r²SCAN+rVV10//rev-vdW-DF2 run on CH3CH2O adsorbed on Ir(111) precovered with 7.8 Cl per nm², 1.03 nm² cell (remark: the same calculation in rev-vdW-DF2 missed its lab check on clean surfaces; the layer rearranges into a higher form than its reference, and a lower one may exist; the search may have missed a lower arrangement of the layer) finished: formation energy (against CH4(g), H2O(g) and H2(g)) = 2.24 eV, change in adsorption energy from the clean surface (positive if weaker) = 0.76 eV
r²SCAN+rVV10//rev-vdW-DF2 run on NH2NH adsorbed on Mo(110) precovered with 12.5 CO per nm², 1.12 nm² cell (remark: the same calculation in rev-vdW-DF2 missed its lab check on clean surfaces) finished: formation energy (against NH3(g) and H2(g)) = -0.17 eV, change in adsorption energy from the clean surface (positive if weaker) = 0.18 eV